Simulation summary

At the DFT-PBEsol level, NbMo₂O₆ [#136] shows a V/N of 11 Å³ per atom.